DFT results

1. NbRhCo<sub>2</sub> in P4/mmm: HSE06 hybrid DFT Debye temperature derived from elastic moduli 558.1 K
2. anti-Ruddlesden-Popper Ca<sub>4</sub>Sb<sub>2</sub>O: DFT (PBEsol) bulk modulus B 53 GPa
3. ordered BaS<sub>0.5</sub>Se<sub>0.5</sub> in R3m: PET-MAD-S 1.6 (machine-learned potential) orientation-averaged phonon thermal conductivity at 300 K 2.791 W/m-K, lattice thermal conductivity perpendicular to the c axis at 300 K 2.717 W/m-K, phonon thermal conductivity along the c-axis at 300 K 2.937 W/m-K, direction-averaged lattice contribution to the thermal conductivity at 300 K with every element isotopically pure 2.810 W/m-K
4. B4N2AsP in Pm, at 3 GPa: r2SCAN+rVV10 average volume per atom 8.9 Å3/atom
5. Al<sub>2</sub>CTe in I-42d: r2SCAN meta-GGA mass density 4.305 g/cm^3, mean distance to the closest neighbouring atom 2.176 Å, lattice parameter along the a axis 5.453 Å, cell length c 10.04 Å, ⟨d⟩ from the Te site to its 4 NNs 2.719 Å
6. NaAg3HfSe4 in P-43m: HSE06 hybrid DFT calculated E<sub>g</sub> 2.13 eV
7. LaTaNi2Ge2 in P-3m1: MACE-MPA-0 (machine-learned potential) formation energy -0.63 eV atom⁻¹
8. ordered Cd<sub>0.5</sub>Zn<sub>0.5</sub>Se<sub>0.5</sub>Te<sub>0.5</sub> in Cc: HSE06 hybrid DFT average volume per atom 28.8 Å3/atom
9. Mn<sub>2</sub>BiS in R-3m: SevenNet-l3i5 (machine-learned potential) Hill shear modulus 19.36 GPa, E<sub>VRH</sub> 53.70 GPa, single-crystal elastic constant C11 106.9 GPa, single-crystal elastic constant C12 73.83 GPa, single-crystal elastic constant C13 66.72 GPa, single-crystal elastic constant C33 89.67 GPa
10. ordered TiMoSe<sub>2.5</sub>Te<sub>1.5</sub> in P3m1: rVV10 (remark: without LO-TO splitting) highest-frequency Γ mode without LO–TO splitting 310 cm⁻¹
11. tetragonal PdBaSiGe2 in I4mm, +1% biaxial strain in the (100) plane: HSE06 hybrid DFT (remark: without LO-TO splitting) highest-frequency Γ mode without LO–TO splitting 263 cm⁻¹
12. Ti3S2Se4 in P3m1, +1% biaxial strain in the (0001) plane: r2SCAN+D3(BJ) calculated E<sub>g</sub> 0.00 eV
13. ordered Mg<sub>0.4</sub>Cd<sub>0.6</sub>S in R-3m: r2SCAN meta-GGA average volume per atom 19.3 Å3/atom
14. CsBaCO<sub>3</sub>F in P-6m2: r2SCAN meta-GGA static ε<sub>r</sub> 8.1
15. SrAg4 in I4/mmm: HSE06 hybrid DFT frequency of the lowest Γ-point optical mode (negative values denote imaginary frequencies) 24.11 cm⁻¹
16. ordered CaGe<sub>0.5</sub>Si<sub>0.5</sub>N<sub>2</sub> in I-4: HSE06 hybrid DFT average volume per atom 12.6 Å3/atom
17. Ga3Al3Sb4As2 in P3m1: HSE06 hybrid DFT calculated minimum direct band gap 0.963 eV, hole effective mass m<sub>h</sub>* harmonically averaged over directions 0.156 m_0
18. ordered Ta<sub>1.5</sub>Nb<sub>1.5</sub>Pt in R32: r2SCAN meta-GGA calculated E<sub>g</sub> 0.00 eV
19. ordered Ga<sub>0.5</sub>Al<sub>1.5</sub>PBi in R3m, +1.5% biaxial strain in the (0001) plane: MACE-MPA-0 (machine-learned potential) strain energy 3.334 meV/atom, mean in-plane stress σ<sub>∥</sub> (positive = tensile) 1.350 GPa
20. LaNiPdAs<sub>2</sub> in I-4m2, +1.5% biaxial strain in the (110) plane: r2SCAN meta-GGA frequency of the lowest Γ-point optical mode (negative values denote imaginary frequencies) -43.92 cm⁻¹
21. ZrAuGa2 in P4/mmm: DFT (PBEsol) formation energy -0.59 eV atom⁻¹
22. YNb<sub>2</sub>Ru<sub>3</sub> in P4/mmm: r2SCAN meta-GGA average volume per atom 17.3 Å3/atom
23. Zr<sub>2</sub>NiP in Amm2: r2SCAN meta-GGA λ 0.550, electron mean free path λ (300 K) 2.454 nm
24. Ru<sub>2</sub>Ti<sub>2</sub>CN in Pm: PET-OMat-S (machine-learned potential) Hill shear modulus 97.47 GPa, E<sub>VRH</sub> 255.1 GPa, ν (Hill average) 0.308, polycrystalline longitudinal elastic wave velocity v<sub>l</sub> 6.814 km/s, transverse wave speed c<sub>T</sub> in a polycrystalline solid 3.585 km/s, Debye temperature derived from elastic moduli 524.0 K